Formula; Symmetry; System; Theory; Remark; Result
K₂Li₂O₄Pb; C2/m; neutral vacancy on the K sublattice, 27-atom supercell; AM05; -; "total spin magnetic moment of the cell 1 Bohr magnetons; maximum local spin moment 0.363 Bohr magnetons"
GeLaNi; P6₃/mmc; neutral vacancy on the Ni sublattice, 24-atom cell, μ_i = μ_i(pure element); OFR2; doubtful: it includes the strain energy of another functional's geometry; E_f 0.94 eV
Ba2Zr2O5; P4/mmm; Sr substituting for Ba (8-fold site), 1 in 8; DFT-HSE06; -; computed largest energy gap near the Fermi level 2.613 eV
YHBrI; -; sheet; DFT-r2SCAN; -; "computed largest energy gap near the Fermi level 3.876 eV; computed HOMO-LUMO energy gap ΔE_HL 3.876 eV"